{"formula": "triclinic CsCuAuBr6", "sg": "P1, No. 1", "xc": "r2SCAN+rVV10", "net spin moment [μ_B/atom]": 0.11}
{"formula": "monoclinic MgV2Co3Sb3", "sg": "Cc, No. 9", "xc": "r²SCAN", "net spin moment [μ_B/atom]": 0.00}
{"formula": "Rb3ZrF8", "sg": "I-42m", "xc": "r²SCAN", "net spin moment [μ_B/atom]": 0.08}
{"formula": "monoclinic V2Ni5Pt5", "sg": "C2/m, No. 12", "xc": "r²SCAN", "net spin moment [μ_B/atom]": 0.09}
{"formula": "triclinic Yb2CoOsO6", "sg": "P-1, No. 2", "xc": "r2SCAN+U", "net spin moment [μ_B/atom]": 0.00}
{"formula": "SrFeOsO6", "sg": "P312", "xc": "r2SCAN+U", "net spin moment [μ_B/atom]": 0.44}
{"formula": "Rb2MnI2Cl4", "sg": "I4/mmm", "xc": "r2SCAN+U+rVV10", "net spin moment [μ_B/atom]": 0.33}
{"formula": "trigonal NaLiOsBr6", "sg": "P-31c, No. 163", "xc": "r2SCAN+rVV10", "net spin moment [μ_B/atom]": 0.00}
{"formula": "trigonal BaInMoF6", "sg": "P-3, No. 147", "xc": "r2SCAN+U", "net spin moment [μ_B/atom]": 0.00}
{"formula": "BaSrCa14", "sg": "Amm2", "xc": "r²SCAN", "net spin moment [μ_B/atom]": 0.11}
{"formula": "orthorhombic YCo2GaC", "sg": "Cmcm, No. 63", "xc": "r²SCAN", "net spin moment [μ_B/atom]": 0.00}
{"formula": "Ba3In2", "sg": "P43212", "xc": "r²SCAN", "net spin moment [μ_B/atom]": 0.10}
{"formula": "tetragonal Ba4Sr3In", "sg": "P4/mmm, No. 123", "xc": "r²SCAN", "net spin moment [μ_B/atom]": 0.00}
{"formula": "trigonal ZrNbFe4", "sg": "P-3m1, No. 164", "xc": "r²SCAN", "net spin moment [μ_B/atom]": 1.35}
{"formula": "orthorhombic V2Ru5P", "sg": "Pbam, No. 55", "xc": "r²SCAN", "net spin moment [μ_B/atom]": 0.00}
{"formula": "monoclinic In2NpBr6", "sg": "P2_1/c, No. 14", "xc": "r2SCAN+U", "net spin moment [μ_B/atom]": 0.33}
{"formula": "monoclinic K3LiV2F9", "sg": "C2/m, No. 12", "xc": "r2SCAN+U", "net spin moment [μ_B/atom]": 0.00}
{"formula": "rhombohedral CuMnIn4S8", "sg": "R3m, No. 160", "xc": "r²SCAN", "net spin moment [μ_B/atom]": 0.29}
{"formula": "monoclinic Tl3Mg2NpSe6", "sg": "C2/m, No. 12", "xc": "r2SCAN+rVV10", "net spin moment [μ_B/atom]": 0.00}
{"formula": "hexagonal CsUSe2", "sg": "P6_3/mmc, No. 194", "xc": "r2SCAN+rVV10", "net spin moment [μ_B/atom]": 0.75}
{"formula": "RbZnMoF6", "sg": "Imma", "xc": "r2SCAN+U", "net spin moment [μ_B/atom]": 0.33}
{"formula": "orthorhombic Hf3Ti2Zn3", "sg": "Immm, No. 71", "xc": "r²SCAN", "net spin moment [μ_B/atom]": 0.17}
{"formula": "tetragonal CrTiMoO6", "sg": "P4_2nm, No. 102", "xc": "r2SCAN+U", "net spin moment [μ_B/atom]": 0.44}
{"formula": "hexagonal Ti6AgSb2", "sg": "P-62m, No. 189", "xc": "r²SCAN", "net spin moment [μ_B/atom]": 0.00}
{"formula": "monoclinic La2VN2", "sg": "C2/m, No. 12", "xc": "r²SCAN", "net spin moment [μ_B/atom]": 0.00}
{"formula": "monoclinic TlCuRuCl6", "sg": "P2_1, No. 4", "xc": "r2SCAN+rVV10", "net spin moment [μ_B/atom]": 0.22}
{"formula": "trigonal TlNiSbCl6", "sg": "P312, No. 149", "xc": "r2SCAN+U+rVV10", "net spin moment [μ_B/atom]": 0.00}
{"formula": "monoclinic CoNi5Rh4", "sg": "C2/m, No. 12", "xc": "r²SCAN", "net spin moment [μ_B/atom]": 0.99}
{"formula": "monoclinic KRu(SO4)2", "sg": "C2/m, No. 12", "xc": "r²SCAN", "net spin moment [μ_B/atom]": 0.00}
{"formula": "orthorhombic Li2CoSi2O6", "sg": "Fdd2, No. 43", "xc": "r2SCAN+U", "net spin moment [μ_B/atom]": 0.00}
{"formula": "triclinic BaMoF6", "sg": "P-1, No. 2", "xc": "r2SCAN+U", "net spin moment [μ_B/atom]": 0.25}
{"formula": "orthorhombic Rb2Co3S4", "sg": "Ibam, No. 72", "xc": "r²SCAN", "net spin moment [μ_B/atom]": 0.00}